DFT results

## B interstitial at the coincidence-lattice interface between Al3Sc(111) and N-terminated TiN(111), most stable site, one solute atom per 0.87 nm², matched at 1:4 surface cells, rotated by 0°, TiN strained by -3.4% and -3.4%
r2SCAN results
remark: an idealized interface, with no sites tried inside the TiN
shortest B-Al distance from the solute: 2.08 Å
shortest B-Sc distance from the solute: 2.19 Å
shortest B-N distance from the solute: 2.62 Å
Bader charge of the B solute: -3.39 e
Voronoi volume of the B solute: 9.6 Å³